Calculated properties

| formula | symmetry | functional | energy of formation [eV/atom] |
|---|---|---|---|
| CsLiCd$_3$Te$_4$ | R3m, No. 160 | r²SCAN | -0.81 |
| tetradymite (Bi$_2$Te$_2$S) | - | rev-vdW-DF2 | -0.30 |
| UReB$_4$ | Cmmm, No. 65 | r²SCAN | -0.58 |
| Rb$_3$RhO$_3$ | Cmcm, No. 63 | r²SCAN | -1.22 |
| LiMn$_2$AgAs$_2$ | P4$_2$22, No. 93 | r²SCAN | -0.44 |
| Li$_5$BiS$_4$ | P2/c, No. 13 | r2SCAN+rVV10 | -1.23 |
| Pt$_2$NiGe | Fmmm, No. 69 | r²SCAN | -0.32 |
| wurtz-stannite Li$_2$CdSiS$_4$ | - | HSEsol | -1.10 |